Simulation summary

HgGeBr5Cl, sheet by PBEsol (remark: doubtful) → ionization energy 6.8 eV
InGaAl2N4 (I-4) by PET-OMAD-S (machine-learned potential) → volume 12 Å³/atom
PdNi (Pmmn) by PET-OMat-S (machine-learned potential) (remark: without LO-TO splitting) → top optical phonon 234 cm-1
TaMoS2Se2 (P-6m2), Cl(S) defect, 1 in 8 by PBE+D3(BJ) → lattice constant a 3.284 Å, lattice constant c 12.41 Å, mean distance from the doped site to its 3 nearest neighbours 2.560 Å, change in volume per atom 0.487 %